## H_i in amorphous InGaZnO₄ generated with a cooling rate of 270 K/ps, 168-atom sample no. 4
r2SCAN + transition-state theory results
remark: a learned potential made the glass; the activation energy is too high, to judge by measurements
log10 of the defect's diffusivity in cm²/s (at 100 °C, Fermi level at the conduction band minimum, with trapping at charge -1): -19.3
log10 of the defect's diffusivity in cm²/s (at 200 °C, Fermi level at the conduction band minimum, with trapping at charge -1): -15.7

## the reaction SiH3N(CH3)2* → N(CH3)2* + SiH3* on Si-terminated NiSi2(111) precovered with 3.5 N(CH3)2 per nm², 1.15 nm² cell
harmonic transition-state theory on rev-vdW-DF2 results
remark: this method missed its lab check on clean surfaces' barriers; the layer rearranges into a higher form than its reference, and a lower one may exist; may be too fast, as any rise to the separated fragments isn't counted
log10 of the forward rate constant in s⁻¹ (200 °C): -6.0
log10 of the forward rate constant in s⁻¹ (300 °C): -3.3
log10 of the forward rate constant in s⁻¹ (400 °C): -1.4
log10 of the reaction probability per collision from the gas (300 °C, if the layer doesn't block it): -15.6

## polar Pca2₁ HfO₂ with cation-site fractions of 3.12% Sc and 3.12% V, stress-free, one quasi-random Hf30ScVO64 cell, uniform polarization reversal with oxygen crossing the cation planes, through Pbcm
HSE06 on r2SCAN+rVV10 geometries results
computed band gap (at the transition state): 3.06 eV

## non-crystalline Ga₂O₃, O atom (bonded to 3 Ga; 1.96 Å from the defect) at an O vacancy holding one H (charge +1; as H on metal; the missing O was bonded to 3 Ga; nearest metals Ga at 1.7 Å, Ga at 2.1 Å, Ga at 2.3 Å, Ga at 3.3 Å and Ga at 3.3 Å)
LAK on r2SCAN geometries results
remark: such values missed their lab check; a learned potential made the glass
quadrupole coupling C_Q of ¹⁷O: 4.73 MHz

## a-HfO₂/a-SiO₂ MIM structure (TiN(001) electrodes, added O dose of 1.7 × 10¹⁴ atoms/cm²), Si atom (bonded to 3 O at 1.66 to 1.69 Å and 1 Ti at 2.87 Å; 1.1 Å from the defect's centre; 3.0 Å into the amorphous SiO2 from the electrode's outer plane) at an O vacancy (2.0 Å into the amorphous SiO2 from the electrode's outer plane) in a stack
r2SCAN ΔSCF results
remark: atoms' shifts narrowly missed their lab check; one small model of the interface; the stack has a lower, rebuilt form; the frozen core made Si's shifts 12% too large in test molecules
core-level Si 2p binding-energy shift (relative to the same atom without the defect): -1.73 eV

## alpha-quartz SiO₂, defect pair of F on the O site and Hf on the Si site, net spin 1 μB at charge 0 and 0 μB at charge -1, in a metastable form at charge -1
DD-r2SCAN results
remark: it has rearranged away from the named sites; one charge is never the lowest (negative U); one vibration describes it poorly; such barriers missed their lab check, and real ones can be far lower
classical capture barrier from the configuration-coordinate curves (electron capture at charge 0): 0.72 eV
Marcus capture barrier (electron capture at charge 0): 0.52 eV
Marcus capture barrier (hole capture at charge -1): 2.25 eV

## hydroxylated monoclinic HfO2(001), with 7.6 bridging OH per nm², band of the bend of OH bonded to two Hf (the 2nd highest in wavenumber of 4 such; one mode per cell) at the reacting site after the step O-H* + MoO2Cl2 → O-MoO2Cl* + HCl, 1.1 nm² cell
r2SCAN+rVV10 results
remark: not checked against measurements; the product may have lower forms
infrared intensity (per cell, field normal to the surface): 0.3 km/mol

## amorphous In2O3, In atom (with a share of the trapped electrons; neighbours O at 2.14, 2.16, 2.19, 2.22 and 2.29 Å; nearest metal In at 2.86 Å; 2.12 Å from the defect) at an O vacancy (charge 0; the missing O was bonded to 4 In; nearest metals In at 1.9 Å, In at 2.1 Å, In at 2.3 Å, In at 2.8 Å and In at 3.9 Å)
LAK on r2SCAN geometries results
remark: such values missed their lab check, which had only other elements; a learned potential made the glass; the structure isn't a minimum in HSE06; it may ionize in a larger cell
quadrupole coupling C_Q of ¹¹⁵In: -140 MHz
field-gradient asymmetry η: 0.40

## gas-phase dissociative electron attachment e⁻ + BCpMe2 → BMe2 + Cp⁻
ωB97M-V//ωB97X-D3(BJ) results
remark: not checked against measurements
thermochemical threshold energy at 0 K: 1.90 eV

## Si, defect pair of substitutional Ga and an interstitial Mn atom, charge 0, spin 2, about Cs symmetry, nucleus: Si with 3 Si at 2.34 to 2.39 Å, 1 Ga at 2.45 Å and 1 Mn at 2.77 Å, 2.77 Å from the atom with the most spin
r2SCAN on HSE06 geometries results
net spin on the atom (in its Voronoi cell): 0.021 electrons

## outward diffusion of N at the Si-terminated hexagonal MoSi₂(10-11) surface, the most weakly bound atom of an adsorbed layer of 5.6 N atoms/nm² (4 per cell), with the others left on the surface, from its most stable site 2.15 to 4.3 Å deep to that up to 2.15 Å deep
r2SCAN+rVV10 + harmonic transition-state theory on rescaled rev-vdW-DF2 geometries and vibrations results
remark: not checked against measurements; the layer reconstructs the surface, and other reconstructions may be lower; a lower route may have been missed
log10 of the rate constant in s⁻¹ (200 °C): 5.0
log10 of the rate constant in s⁻¹ (300 °C): 6.4
log10 of the rate constant in s⁻¹ (400 °C): 7.4

## glassy Al₃O₃N, reaction Al-O + H2 → Al-H + H-O of one molecule with one Al-O bond, at one 1.78 Å bond picked for a low product, with the attacked Al bonded to 4 O and 1 N, and the leaving O to 3 Al at angles of 131° and 134° to the bond, with the molecule beside it, before it reacts
r2SCAN+rVV10 results
remark: a learned potential made the glass
Bader charge of the attacked Al: 2.49 e
Bader charge of the leaving O: -1.65 e
Bader charge of the molecule's attacking H: -0.05 e
Bader charge of the transferred H: -0.01 e

## lone Hf adatom at a step of Ta(110) whose edge runs along a close-packed row
transition-state theory on RPBE with PBEsol's prefactor results
remark: the same calculation in r2SCAN+rVV10 missed its lab check on barriers; the prefactor is assumed, and may be tenfold off
rate per path of descending the step by exchange (25 °C): 1500 s⁻¹
rate per path of descending the step by exchange (100 °C): 94000 s⁻¹
rate per path of descending the step by exchange (250 °C): 1.1e+07 s⁻¹
rate per path of descending the step by exchange (400 °C): 1.5e+08 s⁻¹

## bare Ir(111), C atom (in C5H4; bonded to H and 2 C, and to Ir of the surface; C-C 1.42 to 1.48 Å, C-surface Ir 2.32 Å; one of 2 alike) of the adsorbed product of the step C5H5* → C5H4* + H* (earlier: Cp is adsorbed alone), coverage 0.98 per nm²
RPBE ΔSCF on r2SCAN+rVV10 geometries results
remark: its lab check passed, but had no case like this; the product may have lower forms
core-level C 1s binding energy (from the Fermi level, calibrated to one measured line): 284.22 eV

## α-GeSe [Pnma], Cd on the Ge site
DFT-HSE06 results
remark: a charge may not be stable; unreliable, as a larger cell changes the relaxation energy greatly
relaxation energy (hole capture at charge -1): 0.25 eV
mean phonon energy (hole capture at charge -1): 18 meV

## amorphous oxide with a metal composition of In:Ga:Zn = 2:1:3, O atom (bonded to 1 In, 1 Ga and 2 Zn; to 1 In, 1 Ga and 1 Zn without the defect; 3.12 Å from the defect) at an O vacancy holding two H (charge +2; as one H on metal and a hydroxyl; the missing O was bonded to 1 Ga and 3 Zn; nearest metals Zn at 1.9 Å, Zn at 2.0 Å, Zn at 2.3 Å, Ga at 3.1 Å and Zn at 3.4 Å)
DFT-r2SCAN results
remark: such values missed their lab check; a learned potential made the glass
quadrupole coupling C_Q of ¹⁷O: -3.64 MHz
field-gradient asymmetry η: 0.85

## A-type La₂O₃, Si on the La site, charge 0, spin 1/2, about Cs symmetry, nucleus: La with 7 O at 2.33 to 2.84 Å, 3.8 Å from the atom with the most spin
PBEsol on HSE06 geometries results
remark: this charge is never the stable one; probably depends on the cell's size
net spin on the atom (in its Voronoi cell): 0.108 electrons

## HfZrO₄ [P-1], interstitial Cr atom, an ordered alloy
DFT-r2SCAN results
remark: this charge state isn't settled
distance from the Cr atom to its nearest neighbour, O (charge 0): 2.00 Å
distance from the Cr atom to its nearest neighbour, O (charge -1): 2.00 Å

## [Zn(C₂H₃N₃)₂(H₂O)₄]²⁺(aq) ⇌ [Zn(C₂H₂N₃)(C₂H₃N₃)(H₂O)₄]⁺(aq) + H⁺(aq), ligand, in any protonation state: 1,2,4-triazole
r2SCAN-D4/SMD//B3LYP-D4 with no outer waters and a literature proton hydration energy results
remark: the same calculation in ωB97M-V/SMD missed its lab check; the method's mean absolute error on like measurements is 4.0 log units
pKa at 25 °C: 5.6

## AlN, defect pair of Hf on the Al site and Ti on the Al site, charge +1, spin 1/2, about Cs symmetry, nucleus: Al with 4 N at 1.87 to 1.90 Å, 3.17 Å from the atom with the most spin, mean of 2 alike
DD-PBE0 on HSE06 geometries results
quadrupole coupling eQVzz/h of ²⁷Al: 2.11 MHz
net spin on the atom (in its Voronoi cell): 0.003 electrons

## amorphous In-Zn oxide (In:Zn = 1:1), O atom (bonded to 1 In and 3 Zn; 3.22 Å from the defect) at an O vacancy (charge 0; the missing O was bonded to 2 In and 2 Zn; nearest metals Zn at 1.7 Å, In at 1.8 Å, In at 2.1 Å, Zn at 2.3 Å and Zn at 3.0 Å)
DFT-r2SCAN results
remark: not checked against measurements; a learned potential made the glass; with the core hole its sign may differ
initial-state O 1s binding-energy shift (relative to its element's mean in the defect-free film): 0.47 eV
initial-state O 1s binding-energy shift (relative to the same atom without the defect): 0.13 eV

## decomposition of SiH₃N(CH₃)₂* to N(CH₃)₂* + SiH₃* on Cp-covered Co/Si-terminated CoSi(100) at 1.9 Cp/nm², 1.56 nm² cell
r2SCAN+rVV10//rev-vdW-DF2 results
remark: the same calculation in rev-vdW-DF2 missed its lab check on clean surfaces' barriers; it may split as it lands; the slab's lower magnetic state isn't used
activation barrier from the adsorbed reactant: 1.18 eV

## amorphous oxide with a metal composition of In:Ga:Zn = 4:1:1, O atom (bonded to 2 In and 1 Ga; 3.74 Å from the defect) at interstitial H (charge -1; as a hydroxyl; nearest metals In at 2.4 Å, Ga at 2.5 Å, In at 2.5 Å, In at 2.6 Å and Zn at 2.7 Å)
LAK on r2SCAN geometries results
remark: such values missed their lab check; a learned potential made the glass; it may ionize in a larger cell; metals trap two of the electrons, and in HSE06 such forms are almost never as stable as charge +1; includes a lasting rearrangement of the glass; the sign means little, as η is near 1
quadrupole coupling C_Q of ¹⁷O: -3.09 MHz

## (2×2)-O/Ru(0001) (0.25 ML, hcp hollow), surface O atom (bonded to 3 Ru, and to Nb of the adsorbate; 0.1 Å above the adsorbate-free surface's top heavy atom) beside intact adsorbed NbCl5, coverage 0.99 per nm²
r2SCAN on r2SCAN+rVV10 geometries results
Bader charge of O (ground state): -1.01 e
Bader charge of O (with the core hole, counting its charge): -0.72 e